Computed values

Task: estimate the r2SCAN on r2SCAN+rVV10 geometries result for a free-standing (-111) film of 6 cation layers cut from monoclinic (P21/c) HfO2 (bare, doped with 1 La for Hf and 1 interstitial H per 44 Å² cell, dopants in the second cation layer) (remark: not checked against measurements).
Answer: dopant formation energy with H₂O and hexagonal La₂O₃ as sources and monoclinic HfO₂ as sink 0.992 eV per La and doping-induced change in the vacuum level difference (dopant-side surface minus opposite surface) 0.66 eV